Within r2SCAN meta-GGA, Al on Ga's site next to Sn on Ga's site in beta-Ga2O3 (C2/m) (charge +1, on the Ga site with 6 O at 1.94 to 2.07 Å, atom: Sn with 6 O at 2.01 to 2.11 Å, part of the defect) is found to have a ground-state partial charge on tin from Bader analysis of 2.55 e. Within r2SCAN meta-GGA, the (N_{O} + V_{O}) complex in alpha-SnO (P4/nmm) (charge +1, atom: Sn with 1 N at 2.15 Å and 2 O at 2.15 to 2.21 Å, 2.2 Å from the defect) is found to have a ground-state partial charge on tin from Bader analysis of 1.18 e and a Bader charge difference Δq of Sn (defective minus pristine crystal) of -0.14 e.